Computed values

Calculations on MgPbMn₂Te₄ (space group R3m) with DFT (LDA) (remark: not the ground state) yield a maximum site-projected spin moment of 4.714 μB. With DFT-HSE06, we obtain for CaGa2GeO6 (space group R-3) a formation energy of -2.2 eV/atom. Calculations on CrC₂ (space group P6/mmm) with DFT-PBEsol (remark: not the ground state) yield a D(E) averaged from about 0.2 eV below to about 0.2 eV above EF of 0.667 states/eV per atom, an average vF of 2.688 10⁵ m/s, a spin polarization near EF of 35.84 %, a maximum site-projected spin moment of 1.998 μB, a magnetocrystalline anisotropy energy (positive for an easy axis) of -0.056 meV atom⁻¹ and a MCA energy density (+ easy axis, − easy plane) of -1.167 MJ/m³. With DFT-PBEsol, we obtain for Nb3Au (space group Pm-3n) (-3% biaxial strain in the (111) plane) a D(E) averaged from about 0.2 eV below to about 0.2 eV above EF of 1.262 states/eV per atom, an elastic strain energy of 21.73 meV atom⁻¹ and an average of the two in-plane principal stresses (tension taken as positive) of -7.264 GPa. Calculations on Ti₇Mn₂ (space group C2/m) (ε_biax = +1.6% in the (001) plane) with OFR2 yield a D(E) averaged from about 0.2 eV below to about 0.2 eV above EF of 0.976 states/eV per atom, an elastic strain energy of 6.167 meV atom⁻¹ and an average of the two in-plane principal stresses (tension taken as positive) of 4.100 GPa. Calculations on KCuMnCl₆ (space group P312) with DFT-PBEsol (remark: doubtful) yield a lowest zone-center optical phonon frequency (negative if imaginary) of 28.04 cm^-1. Calculations on Fe₂Pt (space group P3̄m1) (at a pressure of 20 GPa) with DFT-PBEsol yield an atomic volume of 12 A^3/atom. With DFT-HSE06, we obtain for Ag₂Li₂TiS₄ (space group I4̄2m) a calculated bandgap energy of 2.8 eV. With PET-OMat-S (machine-learned potential), we obtain for Ca₆Cd₂N (space group Fm3̄m) (remark: without LO-TO splitting) a highest optical phonon frequency at Γ of 336 cm^-1. Calculations on EuMgAl3 (space group I-4m2) with HISS yield an incompressibility of 52 GPa. Calculations on ZrNiSn (space group Cmcm) with SCAN+rVV10 yield a formation energy of -0.5 eV/atom. Calculations on Zr₂MoGe₆ (space group C222) with WC yield a D(E) averaged from about 0.2 eV below to about 0.2 eV above EF of 0.290 states/eV per atom.